DFT results

formula, space group, system, theory, remark, result
Fe, -, "(111) slab, t ≈ 10 Å, outermost Fe atoms replaced with Ru", GGA-PBEsol, doubtful, calculated band gap E_g 0.00 eV
Mg5CdSeTe5, "Cm, #8", -, GGA-PBEsol, -, cell volume per atom 32.3 A^3/atom
trigonal In2S3, "P-3m1, #164", "two-dimensional (2D) nanosheet, layer count 2", PBE+D3(BJ), -, electron affinity χ 5.92 eV
LiAgF2, Pmn21, "(100) surface, 6.3 Å film", rSCAN, doubtful: it includes the strain energy of another functional's geometry, specific surface energy 0.39 J/m2